gaseous Ir(CO)(CNMe), name: carbonyl(methyl isocyanide)iridium by ωB97M-V//ωB97X-D3(BJ) (remark: a ground state's spin is unsure; the ion may have a lower form) → change in the cation's energy on relaxing from the neutral's geometry -0.14 eV